DFT results

r2SCAN gives BaCaAuBi in F-43m an average electron effective mass of 0.15 mₑ.
PBEsol gives Zr<sub>2</sub>InC MAX phase a mean atomic volume of 17.9 Å³/atom.
MACE-MPA-0 (machine-learned potential) gives AgCuHgSnS<sub>4</sub> in I-4 a lowest ω<sub>opt</sub>(Γ) (< 0 if imaginary) of 35.59 1/cm.
LDA gives Ti<sub>3</sub>IrCo<sub>2</sub> in P4/mmm a net magnetic moment μ of 0.00 Bohr magnetons per atom.
HSE12s+SOC predicts that La<sub>6</sub>Cu<sub>3</sub>Ni in Amm2 (-0.5% uniaxial strain along [010]) has an electronic DOS in a window of about ±0.2 eV centered on the Fermi energy of 0.896 states/eV per atom, a strain energy of 0.120 meV per atom and an axial stress under uniaxial loading (tensile positive) of -0.242 GPa.
rSCAN gives CdSnAsSb in R3m (+4.5% uniaxial strain along [0001]) a mean atomic volume of 32.7 Å³/atom.
r2SCAN gives Ca2Mg2PAsI2 in P2/m a hole conductivity effective mass (directional harmonic mean) of 0.453 mₑ, a G<sub>VRH</sub> of 24.20 GPa, a Hill Young's modulus E<sub>H</sub> of 59.27 GPa, a max. Γ phonon freq. (computed cell) of 333.8 1/cm, an isotropic Poisson ratio (VRH) of 0.225 and an aggregate compressional wave velocity V<sub>P</sub> of 4.350 km/s.
PET-MAD-S 1.6 (machine-learned potential) predicts that Fr<sub>2</sub>YInI<sub>6</sub> in Fm-3m has an E<sub>form</sub> of -1.61 eV per atom.